Simulation summary

At the DFT (PBEsol) level, the (100) surface of ZrMo4 [I4/m] (3.6 Å film) shows an E_vac − E_F of 4.37 eV. According to DFT (PBEsol), a (010)-oriented Ag2Ba3Sn2 surface [C2/m] (7.4 Å film) has an E_vac − E_F of 2.93 eV. According to DFT (PBEsol), a film with its surfaces parallel to the (10-11) planes of La3Y2 (about 9 Å thick ({733} on the underlying cubic axes)) has an E_vac − E_F of 3.12 eV. At the SG4 level, a (10-11)-oriented BiO12Sc6 surface [R-3] (11.9 Å film) shows an E_vac − E_F of 6.30 eV. At the r2SCAN meta-GGA level, a neutral missing sodium atom in a sheet of AlNaP2Se6 (40-atom cell) shows an E_vac − E_F of 6.40 eV. At the r2SCAN meta-GGA level, a (110)-oriented CaS2Y surface [P4/mmm] (11.0 Å film) (remark: doubtful) shows an E_vac − E_F of 1.93 eV. According to r²SCAN+rVV10, a (001) film of Ta3GeSi5 (about 13 Å thick ({0001} on the underlying hexagonal axes)) has an E_vac − E_F of 4.28 eV. At the mBEEF level, the (010) surface of CrPdAs [Pnma] (7.5 Å film) shows an E_vac − E_F of 4.70 eV. According to DFT-LDA, a (110)-oriented AgCu6 surface [Immm] (6.3 Å film) has an E_vac − E_F of 5.12 eV. According to r²SCAN+rVV10, a (100)-oriented NiPRh surface [P4/nmm] (8.7 Å film) has an E_vac − E_F of 5.08 eV. According to HISS, a (0001)-oriented Ru3V surface [P6_3/mmc] (4.2 Å film) has an E_vac − E_F of 4.65 eV. At the mBEEF level, a (10-10)-oriented Al3PdSi2Y3 surface [P-62m] (11.8 Å film) shows an E_vac − E_F of 3.00 eV. According to DFT (PBEsol), a (100)-oriented FeMoNiPt surface [I-4m2] (3.6 Å film) has an E_vac − E_F of 4.90 eV. At the rVV10 level, a (10-10)-oriented CoZnZr surface [P-62m] (17.6 Å film) shows an E_vac − E_F of 4.01 eV. According to DFT (PBEsol), a film with its surfaces parallel to the (100) planes of AuCuSi2Y (about 10 Å thick) has an E_vac − E_F of 4.26 eV. According to r²SCAN+D3(BJ), a (110)-oriented Ag4SbSn surface [P4/mmm] (7.8 Å film) has an E_vac − E_F of 4.47 eV.